First-principles data

compound	space group	method	g(EF) [per eV per atom]
Hf10Ge7 (hafnium germanide)	P-31m	r2SCAN	0.43
Mn-Pd-Cu-Au compound MnPdCuAu	I-4m2	r2SCAN	0.24
AsKNaSe3	Cmcm	r2SCAN+rVV10	0.073
Pd-In-Ga compound Pd7In2Ga2	P-1	r2SCAN	0.35
Y-In-Ga compound Y2In2Ga	C2/m	r2SCAN	0.62
Hf-Ta-Pt compound HfTaPt4	C2/m	r2SCAN	0.27
La12Co5S (lanthanum cobalt sulfide)	C2/m	r2SCAN+rVV10	0.73
Au-Zn-In compound Au6ZnIn	Fmmm	r2SCAN	0.33
AsCdGePSn	P1	r2SCAN	0.036
Co-Rh-Pt compound CoRh14Pt	Amm2	r2SCAN	1.32
LaRuGeO	P4/nmm	r2SCAN+rVV10	0.41
Ca2Ge3Ir4Sb	P-4m2	r2SCAN	0.47